splitting of chemisorbed CH2N into adsorbed HCN and a hydrogen adatom on Al-terminated Al3Ti(110); harmonic transition-state theory on optB88-vdW//rev-vdW-DF2 (remark: the same calculation in rev-vdW-DF2 missed its lab check on barriers); log10 kf(200 °C) in s⁻¹: 2.0; log10 kf(300 °C) in s⁻¹: 3.9; log10 kf(400 °C) in s⁻¹: 5.2; log10 kb (s⁻¹ per site, unit coverages) at 300 °C: 8.2
N2H4* → NH2NH* + H* on Ru(0001) already carrying 9.8 × 10¹⁴ NH/cm², 1.02 nm² cell; harmonic transition-state theory on rev-vdW-DF2 (remark: this method missed its lab check on clean surfaces' barriers; the layer rearranges into a higher form than its reference, and a lower one may exist); log10 kf(200 °C) in s⁻¹: 3.9; log10 kf(300 °C) in s⁻¹: 5.5; log10 kf(400 °C) in s⁻¹: 6.7; log10 kb (s⁻¹ per site, unit coverages) at 300 °C: 8.8; log10 of the reactive sticking probability at 300 °C, assuming no blocking by the layer: -5.3
the reaction SiF4* → SiF3* + F* on Mo(321); harmonic transition-state theory on RPBE//rev-vdW-DF2 (remark: the saddle is mainly another motion than the bond's breaking; the reactant is unbound in this method, so this means little); log10 kf(200 °C) in s⁻¹: 9.3; log10 kf(300 °C) in s⁻¹: 9.8; log10 kf(400 °C) in s⁻¹: 10.1
the reaction H2* + F* → HF* + H* on Si-terminated hexagonal MoSi2(10-11); harmonic transition-state theory on rev-vdW-DF2 (remark: this method missed its lab check on barriers; DFT didn't follow the whole path); 200 °C forward rate constant per site at unit coverages, log10(k/s⁻¹): -3.8; 300 °C forward rate constant per site at unit coverages, log10(k/s⁻¹): -1.6; 400 °C forward rate constant per site at unit coverages, log10(k/s⁻¹): 0.0; log10 kb (s⁻¹ per site, unit coverages) at 300 °C: 6.1
CH2N* -> HCN* + H* on δ-Ni2Si(100) with Ni termination, in the b < a < c setting; harmonic transition-state theory on RPBE//rev-vdW-DF2; log10 kf(200 °C) in s⁻¹: 6.2; log10 kf(300 °C) in s⁻¹: 7.4; log10 kf(400 °C) in s⁻¹: 8.3; log10 kb (s⁻¹ per site, unit coverages) at 300 °C: 8.7
CH2NH2* dissociation to CHNH2* + H* over Si-terminated TiSi(210) (lattice constants b < c < a); harmonic transition-state theory on optB88-vdW//rev-vdW-DF2 (remark: the same calculation in rev-vdW-DF2 missed its lab check on barriers); log10 kf(200 °C) in s⁻¹: 5.6; log10 kf(300 °C) in s⁻¹: 6.9; log10 kf(400 °C) in s⁻¹: 7.9; log10 kb (s⁻¹ per site, unit coverages) at 300 °C: 5.0
ring cleavage of surface-bound cyclo[CH(O)CHCHCHCH] to give the open-chain species CHCHCHCHCHO* on Ir(111); harmonic transition-state theory on r2SCAN+rVV10//rev-vdW-DF2 (remark: the same calculation in rev-vdW-DF2 missed its lab check on barriers); log10 kf(200 °C) in s⁻¹: 5.5; log10 kf(300 °C) in s⁻¹: 6.9; log10 kf(400 °C) in s⁻¹: 7.9; log10(k_rev/s⁻¹) at 300 °C: 5.0
PH2* → PH* + H* on Rh(111); harmonic transition-state theory on r2SCAN+rVV10//rev-vdW-DF2 (remark: the same calculation in rev-vdW-DF2 missed its lab check on barriers; the saddle is mainly another motion than the bond's breaking; the slab's lower magnetic state isn't used); log10 kf(200 °C) in s⁻¹: 12.6; log10 kf(300 °C) in s⁻¹: 12.6; log10 kf(400 °C) in s⁻¹: 12.6; log10 kb (s⁻¹ per site, unit coverages) at 300 °C: 5.3
the reaction NH3* + O* → NH2* + OH* on Mo/N-terminated β-Mo2N(001); harmonic transition-state theory on RPBE//rev-vdW-DF2 (remark: the program warned about an electronic state; a lower minimum lies just before the saddle); 200 °C forward rate constant per site at unit coverages, log10(k/s⁻¹): 10.4; 300 °C forward rate constant per site at unit coverages, log10(k/s⁻¹): 10.7; 400 °C forward rate constant per site at unit coverages, log10(k/s⁻¹): 10.8
the reaction Ni(EtCp)* → Ni(cyclo[C(CHCH3)CHCHCHCH])* + H* on Al/Ni-terminated NiAl(110); harmonic transition-state theory on RPBE//rev-vdW-DF2; log10 kf(200 °C) in s⁻¹: 2.0; log10 kf(300 °C) in s⁻¹: 3.9; log10 kf(400 °C) in s⁻¹: 5.3; log10 kb (s⁻¹ per site, unit coverages) at 300 °C: 11.0
Ti(NH)Cl3* → Ti(HCl)NCl2* on N/Ti-terminated TiN(100); harmonic transition-state theory on rev-vdW-DF2 (remark: this method missed its lab check on barriers); log10 kf(200 °C) in s⁻¹: -11.8; log10 kf(300 °C) in s⁻¹: -7.2; log10 kf(400 °C) in s⁻¹: -4.0
the reaction Mo(CH3NCH2)* → Mo* + CH3NCH2* on Si-terminated Mo3Si(110); harmonic transition-state theory on rev-vdW-DF2 (remark: this method missed its lab check on barriers); log10 kf(200 °C) in s⁻¹: 1.5; log10 kf(300 °C) in s⁻¹: 3.4; log10 kf(400 °C) in s⁻¹: 4.8; log10 kb (s⁻¹ per site, unit coverages) at 300 °C: 7.6